First-principles data

Compound & Symmetry & Method & States at Fermi level with spin-orbit coupling [per eV per atom] \\
\hline
MoNb6Ta3 & P2_1/m & r2SCAN meta-GGA & 1.17 \\
V2AuC & P63/mmc & r2SCAN meta-GGA & 0.51 \\